Calculated properties

formula  symmetry  case  theory  remark  result
BaCu2O3  Cmmm, no. 65  +1% biaxial strain in the (001) plane  PBEsol+DMFT  -  largest lasting magnetic moment of any d shell in the paramagnetic regime 0.802 μB; maximum equal-time d-shell moment 0.924 μB
Ru2RhNi2Ga5  R-3m  -0.5% uniaxial strain along [0001]  PBEsol+DMFT  -  largest lasting magnetic moment of any d shell in the paramagnetic regime 0.066 μB; maximum equal-time d-shell moment 1.432 μB; mass enhancement m*/m 1.191
Ta6FeAlGa  P-6  -0.5% uniaxial strain along [0001]  PBEsol+DMFT  -  largest lasting magnetic moment of any d shell in the paramagnetic regime 0.143 μB; maximum equal-time d-shell moment 1.724 μB; mass enhancement m*/m 1.048
CaFe2C2  I4/mmm  -  PBEsol+DMFT  -  largest lasting magnetic moment of any d shell in the paramagnetic regime 0.177 μB; maximum equal-time d-shell moment 1.686 μB; mass enhancement m*/m 1.278
MoTaSe4  C2/m  -  PBEsol+DMFT  -  largest lasting magnetic moment of any d shell in the paramagnetic regime 0.316 μB; maximum equal-time d-shell moment 1.837 μB; mass enhancement m*/m 1.169
Co2AgNi5  P2, no. 3  +1.5% biaxial strain in the (001) plane, other dimensions held  PBEsol+DMFT  -  largest lasting magnetic moment of any d shell in the paramagnetic regime 1.433 μB; maximum equal-time d-shell moment 1.808 μB; mass enhancement m*/m 3.359
ZrMnPd6  P4/mmm, no. 123  -  PBEsol+DMFT  -  largest lasting magnetic moment of any d shell in the paramagnetic regime 4.089 μB; maximum equal-time d-shell moment 4.168 μB
CoNi3Se4  P-43m, no. 215  -1.5% biaxial strain in the (110) plane  PBEsol+DMFT  -  largest lasting magnetic moment of any d shell in the paramagnetic regime 0.500 μB; maximum equal-time d-shell moment 1.572 μB; mass enhancement m*/m 1.486
Ba2CoCuN  P4/mmm, no. 123  on the lattice of Ba2CoAuN  PBEsol+DMFT  -  largest lasting magnetic moment of any d shell in the paramagnetic regime 1.150 μB; maximum equal-time d-shell moment 1.828 μB; mass enhancement m*/m 2.998
BaCaMnZn2As2O2  I4mm  -  PBEsol+DMFT  -  largest lasting magnetic moment of any d shell in the paramagnetic regime 4.632 μB; maximum equal-time d-shell moment 4.668 μB
Ti3Se4  C2/m, no. 12  +1.5% uniaxial strain along [001]  PBEsol+DMFT  -  largest lasting magnetic moment of any d shell in the paramagnetic regime 0.441 μB; maximum equal-time d-shell moment 1.597 μB; mass enhancement m*/m 1.356
Mn3Si  Fm-3m, no. 225  -0.5% uniaxial strain along [111]  PBEsol+DMFT  -  largest lasting magnetic moment of any d shell in the paramagnetic regime 2.218 μB; maximum equal-time d-shell moment 2.694 μB
MnCo2PdNi4  P-4m2, no. 115  -  PBEsol+DMFT  -  largest lasting magnetic moment of any d shell in the paramagnetic regime 3.235 μB; maximum equal-time d-shell moment 3.480 μB
TaMoS2Te2  R3m, no. 160  -  PBEsol+DMFT  -  largest lasting magnetic moment of any d shell in the paramagnetic regime 0.077 μB; maximum equal-time d-shell moment 1.776 μB; mass enhancement m*/m 1.002
Sr2CuMn3P4  P-4m2, no. 115  -  PBEsol+DMFT  -  largest lasting magnetic moment of any d shell in the paramagnetic regime 3.859 μB; maximum equal-time d-shell moment 3.950 μB
CrPt4  I4/m  on the lattice of CrRh4  PBEsol+DMFT  -  largest lasting magnetic moment of any d shell in the paramagnetic regime 1.715 μB; maximum equal-time d-shell moment 2.660 μB; mass enhancement m*/m 1.795
Ba2Ag2TiSe4S  Cm, no. 8  on the lattice of Ba2Ag2ZrSe4S  PBEsol+DMFT  -  largest lasting magnetic moment of any d shell in the paramagnetic regime 0.121 μB; maximum equal-time d-shell moment 1.449 μB; mass enhancement m*/m 1.124
Zr3PdSi3  C2/m, no. 12  -  PBEsol+DMFT  -  largest lasting magnetic moment of any d shell in the paramagnetic regime 0.002 μB; maximum equal-time d-shell moment 0.782 μB; mass enhancement m*/m 1.003
MgInVCl6  P312, no. 149  -  PBEsol+DMFT  -  largest lasting magnetic moment of any d shell in the paramagnetic regime 2.863 μB; maximum equal-time d-shell moment 3.015 μB
Cr3AgSe8  C2/m, no. 12  -  PBEsol+DMFT  -  largest lasting magnetic moment of any d shell in the paramagnetic regime 3.157 μB; maximum equal-time d-shell moment 3.401 μB
FePd4Zn  P4/mmm, no. 123  +2.4% shear strain between [110] and [001]  PBEsol+DMFT  not the ground state  largest lasting magnetic moment of any d shell in the paramagnetic regime 2.867 μB; maximum equal-time d-shell moment 2.996 μB
CoPt2Cu3  Pmmm, no. 47  +0.5% biaxial strain in the (001) plane  PBEsol+DMFT  -  largest lasting magnetic moment of any d shell in the paramagnetic regime 1.386 μB; maximum equal-time d-shell moment 1.812 μB; mass enhancement m*/m 2.469
TiIr2  Cmcm, no. 63  -  PBEsol+DMFT  -  largest lasting magnetic moment of any d shell in the paramagnetic regime 0.094 μB; maximum equal-time d-shell moment 1.571 μB; mass enhancement m*/m 1.044
Y3Ni2MnAl3  P-62m, no. 189  -0.75% biaxial strain in the (0001) plane  PBEsol+DMFT  -  largest lasting magnetic moment of any d shell in the paramagnetic regime 2.717 μB; maximum equal-time d-shell moment 3.047 μB